Calculated properties

Formula	Space group	System	Functional	Remark	Result	experiment
low clinoenstatite MgO₃Si	-	-	r2SCAN	-	calculated density 3.21 g/cm3; atomisation energy per atom 6.05 eV per atom	density 3.2 g/cm³ (clinoenstatite)
As₄BGa₃	No. 121	-	r2SCAN	-	calculated density 5.35 g/cm3; energy relative to competing phases 81 meV atom⁻¹; atomisation energy per atom 3.56 eV per atom	-
Sr4PdO5	I4/m	-	r2SCAN	-	average volume per atom 16 Å³ per atom	-
Ag24BiO4(PO4)7	I23	-	HSEsol	-	magnetization M 0.0 μB per atom	-
As₄CsLa₂Ni₄O₂	No. 139	-	r2SCAN	-	average volume per atom 20 Å³ per atom	-
KCuU2V2O12	Pc	-	r2SCAN	-	shear modulus 15 GPa; E 40 GPa	-
Ga₈Pd₃Y₃(112)	No. 71	-	r2SCAN	-	work function 3.9 eV	-
O₁₆Sb₅Ta₃	No. 2	-	r2SCAN	-	calculated band gap 2.7 eV	-
Au₁₂C₂₁Si₂Ti₂₈(001)	No. 1	-	the study of adsorption in HSE06+D4 (starting from r²SCAN's structures)	on one of two sides that nearly tie	E_ads(Cl) from HSE06+D4 -1.44 eV	-
LiAgGa2O4	P-3m1	-	HSE06	-	calculated band gap 3.0 eV	-
La₆O₁₂U	No. 148	-	r2SCAN	-	calculated band gap 2.2 eV	-
Ga₆Hg₃Pd₂Rh₄Ru	No. 47	-	r2SCAN	-	average surface energy γ_avg of the Wulff particle 0.85 J m-2; proportion of the equilibrium particle surface occupied by the dominant facet type 47 %; flatness of the minimum-surface-energy crystal shape 2.05; elongation of the Wulff polyhedron 1.05; degree of sphericity of the equilibrium crystal habit 0.82; formation energy ΔE_f for a 5 nm crystallite -0.398 eV per atom	-
AlCrRe₅V₃	No. 139	-	r2SCAN	-	ΔE_f -0.3 eV per atom	-
AsAuKLa	No. 123	-	r²SCAN+rVV10	-	average volume per atom 31 Å³ per atom	-
tetragonal MoSi₂(110)	-	slab: large	the study of adsorption in BEEF-vdW (on RPBE's structures)	-	σ(E_ads) of CO from the BEEF-vdW ensemble 0.11 eV	-
O₅SiV₂	No. 2	-	r²SCAN+U	-	shear modulus 85 GPa; E 217 GPa	-
ISb₃Zn₂	No. 15	-	r²SCAN+rVV10	-	average volume per atom 29 Å³ per atom	-
Hg7SnP4Br6	P213	-	r²SCAN+rVV10	-	calculated density 7.17 g/cm3; energy relative to competing phases -33 meV atom⁻¹; atomisation energy per atom 2.18 eV per atom	-
Ge₅SbY₈	No. 82	-	r²SCAN+rVV10	-	average volume per atom 25 Å³ per atom	-
Mg₅O₇Zn₂	No. 166	-	DD-r²SCANH with spin-orbit coupling	-	calculated band gap 6.8 eV	-
AgNb2F12	P-1	(001) surface	HSE06, as a correction to r²SCAN+rVV10	-	E_vac − E_VBM (HSE06) 10.66 eV; hybrid-functional (HSE06) electron affinity at the most stable facet 7.42 eV	-
AgCu₂TaTe₄	No. 111	-	r2SCAN	-	calculated density 6.72 g/cm3; energy relative to competing phases -5 meV atom⁻¹; atomisation energy per atom 3.78 eV per atom	-
CaFeGe₂O₆	No. 15	-	r²SCAN+U	-	ΔE_f -2.2 eV per atom	-
CaY4O4TeF4	P4/mmm	-	G0W0 with spin-orbit coupling	-	calculated band gap 2.5 eV	-